Computed values

Q: What does DFT (PBEsol) give for Mg-doped wurtzite BeO with Mg on 41.7% of cation sites (zero stress, one Be28Mg20O48 special quasirandom structure (SQS), single-domain) (remark: not checked against measurements)?
A: The effective piezoelectric coefficient d33,f of a clamped film along c is 9.36 pm/V.

Task: estimate the r²SCAN+rVV10 result for La-doped wurtzite GaN with La on 16.7% of cation sites ((0001)-oriented film at -2% biaxial strain, single Ga40La8N48 special quasirandom structure, monodomain) (remark: this method missed its lab check).
Answer: effective thin-film piezoelectric coefficient d33,f (substrate-clamped, along the surface normal) 2.05 pm/V